DFT results

Task: estimate the r2SCAN+rVV10 result for the reaction SiHCl3(g) + H* → SiHCl2* + HCl(g) (exchange with a surface group; the two bonds swap partners) at a surface Si atom on H/Si(001)-(2×1) (slab model with a 2.36 nm² lateral cell).
Answer: Si-Si distance at the transition state (a bond that the reaction forms) 2.70 Å, Cl-H distance at the transition state (a bond that the reaction forms) 1.88 Å, Si-Cl distance at the transition state (a bond that the reaction breaks) 2.80 Å, Si-H distance at the transition state (a bond that the reaction breaks) 1.74 Å and lower bound on the transition state's imaginary frequency 547 cm-1